{"compound": "Cd2HgMgSe4", "space_group": "Pmm2", "method": "MACE-MPA-0 (machine-learned potential)", "formation energy per atom [eV atom⁻¹]": -0.68}
{"compound": "Fe9Ni2Pt", "space_group": "P4/mmm", "method": "WC", "remark": "doubtful: it includes the strain energy of another functional's geometry", "formation energy per atom [eV atom⁻¹]": 0.03}
{"compound": "AlGa2O6Sc", "space_group": "R3", "method": "GGA-PBEsol", "formation energy per atom [eV atom⁻¹]": -2.64}
{"compound": "MnN2Na4S", "space_group": "P4/mmm", "method": "SCAN", "remark": "doubtful: it includes the strain energy of another functional's geometry", "formation energy per atom [eV atom⁻¹]": -0.39}
{"compound": "WZrSSe3", "space_group": "P3m1", "method": "WC", "remark": "doubtful: it includes the strain energy of another functional's geometry", "formation energy per atom [eV atom⁻¹]": -0.90}
{"compound": "CuSn2", "space_group": "I4/mmm", "method": "GGA-PBEsol", "formation energy per atom [eV atom⁻¹]": 0.06}
{"compound": "As3Ga2In", "space_group": "Pm", "system": "Pm-type order, 44% pairs of dissimilar atoms", "method": "r²SCAN", "formation energy per atom [eV atom⁻¹]": -0.41}
{"compound": "Ag7InO4", "space_group": "P2/m", "method": "GGA-PBE", "formation energy per atom [eV atom⁻¹]": -0.18}